Simulation summary

compound & symmetry & theory & remark & result \\
\hline
Na5YW4O16 & I4_1/a & r2SCAN & - & formation energy -2.50 eV/atom \\
Li2CaSn2 & I4/mmm & PBE & - & formation energy -0.45 eV/atom \\
Ra2PtAu & Amm2 & linear response in PBEsol & - & electron-phonon coupling constant λ 0.26 \\
K2BrCl5 & P-1 & r2SCAN+rVV10 & - & cell volume per atom 28.1 A^3/atom \\
BaAlSiH & P3m1 & HSE06 & - & calculated minimum direct energy gap 1.66 eV; crystal density 3.83 g/cm^3; energy above the convex hull of competing phases -72 meV atom⁻¹ \\
Cs2Se3 & Cmc2_1 & r2SCAN & - & calculated electronic band gap 1.06 eV \\
ScFe4Si2 & Pnnm & r2SCAN & - & magnetic moment 0.00 μB per atom \\
CsGeICl2 & Cm & DD-r2SCANH with spin-orbit coupling & - & difference between the lowest direct and fundamental band gaps (E_dir − Eg) in DD-r2SCANH 0.00 eV \\
Ga(NH3)F3 & Aem2 & r2SCAN+rVV10 & - & magnetic moment 0.00 μB per atom \\
PdIn2Sn2 & P4bm & r2SCAN & - & magnetic moment 0.00 μB per atom \\
CsTlF4 & P4/mmm & HSE06 & - & calculated electronic band gap 3.88 eV \\
La2O2(SO4) & C2/c & r2SCAN+D4 & without LO-TO splitting & highest optical phonon frequency at Γ 1151 cm⁻¹ \\